Task: estimate the HSE06 hybrid DFT result for the (010) surface of AlNbO4 (P21212) (4.9 Å film).
Answer: computed Eg (direct) 4.208 eV

Q: What does r2SCAN meta-GGA give for a (010) slab of LaO4Y (No. 8) (5.9 Å slab)?
A: The electron affinity is 0.98 eV.

Q: What does PBEsol+D3 give for a (110) slab of Al2GeTe (No. 122) (6.3 Å slab) (remark: doubtful: it includes the strain energy of another functional's geometry)?
A: The E_surf is 0.80 J/m2.

Q: What does mBEEF give for an ultrathin sheet of S2Se2TiZr (No. 10) (N = 2 layers)?
A: The electron affinity is 5.87 eV.

Task: estimate the DSH result for AgCsRbSb (No. 11).
Answer: computed largest gap near EF 2.136 eV and computed E_gap (HOMO-LUMO) 2.136 eV

Q: What does r2SCAN+D3(BJ) give for ZnS2C2O6F6 (R-3)?
A: The directionally averaged hole effective mass (harmonic mean) is 2.578 m0.

Q: What does HSE06 hybrid DFT give for neutral interstitial tantalum (Ta_i) in C3Ta2TiV (No. 160) (28-atom supercell, referenced to the pure elements) (remark: doubtful: it includes the strain energy of another functional's geometry)?
A: The formation energy E_f is 5.04 eV.

Task: estimate the r2SCAN meta-GGA result for GaMgScSe4 (No. 16).
Answer: bulk modulus B 37 GPa

Task: estimate the rev-vdW-DF2 result for PbSSeTa (No. 12) (remark: doubtful: it includes the strain energy of another functional's geometry).
Answer: ΔE_mix vs. P63/mmc TaPbSe2 and P63/mmc TaPbS2 4.383 meV atom⁻¹

Task: estimate the DFT (PBEsol) result for Ag2AlLa8 (No. 12).
Answer: density of states within about 0.4 eV of the Fermi energy 1.127 states/eV per atom, VRH shear modulus G 10.76 GPa, aggregate Young's modulus Y (VRH) 29.62 GPa, Hill-averaged Poisson ratio 0.376, polycrystalline longitudinal sound velocity 2.820 km s⁻¹ and polycrystalline transverse sound velocity 1.255 km s⁻¹

Task: estimate the r2SCAN meta-GGA result for NiAs-type STi.
Answer: density of states within about 0.4 eV of the Fermi energy 0.603 states/eV per atom

Task: estimate the DFT (PBEsol) result for In3Mg4Pt4Zn (No. 215).
Answer: formation energy from the elements -0.52 eV atom⁻¹

Q: What does DFT (PBEsol) give for CuLaNiSi2 (No. 129)?
A: The computed energy gap is 0.00 eV.

Q: What does MACE-MPA-0 (machine-learned potential) give for Co3Cu3Pt2 (No. 21)?
A: The cell volume per atom is 12.6 Å³/atom.

Q: What does r2SCAN meta-GGA give for a neutral missing hafnium atom (v_Hf) (site 1 of 3) in Hf3Mo2N6Nb (No. 146) (48-atom host supercell)?
A: The mean outward NN displacement Δr around the defect is 0.088 Å and the greatest distance moved by any host atom is 0.272 Å.

Q: What does HSE06 hybrid DFT give for the (101) surface of MgYSc4 (P4/mmm) (9.6 Å film)?
A: The density of states within about 0.2 eV of the Fermi energy is 1.011 states/eV per atom.